diffusion of the pair of substitutional Al and a vacancy on Ti sites along the Σ13 (510)[001] symmetric tilt grain boundary in rock-salt TiN by DFT (r2SCAN) (remark: not checked against measurements) -> segregation energy referenced to the identical defect in bulk TiN (negative values favor segregation) -0.59 eV